Ba4RhSe (C2/m)
functional: r2SCAN+rVV10
C46: 0.6 GPa

La8Sb5Se (I-4, #82)
functional: r2SCAN+rVV10
atomic volume: 31 Å³ per atom

K2RhH2F8 (P21/c)
functional: DFT-HSE06
theoretical lowest direct bandgap: 2.57 eV

Al3ScGe3 (R-3, #148)
functional: DFT-r2SCAN
principal component of the electric field gradient at the scandium site: 0.51 ×10²¹ V/m²
scandium electric field gradient (EFG) asymmetry parameter: 0.00
Sc quadrupolar coupling constant CQ (absolute value): 2.69 MHz
highest NQR transition frequency for Sc: 0.576 MHz
principal component of the electric field gradient at the aluminum site: -0.52 ×10²¹ V/m²
aluminum electric field gradient (EFG) asymmetry parameter: 0.76

Hf5Bi (Cmmm)
functional: DFT-r2SCAN
reflectivity (450 nm): 49 %
reflectivity (550 nm): 49 %
reflectivity (633 nm): 54 %
reflectivity (650 nm): 54 %

SnMnSr (P4/nmm, #129)
functional: DFT-r2SCAN
me*: 0.35 m₀

InPd4Mn2Sb (R-3m, #166)
functional: DFT-r2SCAN
remark: metallic, and in good metals electrons carry most of the heat
B/G: 4.64
longitudinal wave velocity: 4.22 km/s
transverse sound velocity: 1.73 km/s
average acoustic velocity: 1.96 km/s
Debye temperature (ΘD): 229 K
lower limit of lattice thermal conductivity: 0.66 W/mK

AlInTl2Se4 (C2, #5)
functional: r2SCAN+rVV10
Al quadrupolar coupling constant CQ (absolute value): 6.71 MHz
highest NQR transition frequency for Al: 2.00 MHz